| Formula | System | Method | Wiberg bond order from Ru to the ligand's phenolic O | Wiberg bond order from Ru to the ligand's phenolic OH | Lowest Ru–OH2 Wiberg bond index | WBI_max(Ru–OH₂) |
|---|---|---|---|---|---|---|
| aqueous [Ru(C6H5O2)(H2O)4]²⁺ | octahedral, doublet, ligand bound by 1 phenolic O and 1 phenolic OH, protonated at coordinated phenolic O; ligand, in any protonation state: catecholate | ωB97M-V/SMD//B3LYP-D4 with no outer waters | 0.72 | 0.31 | 0.30 | 0.37 |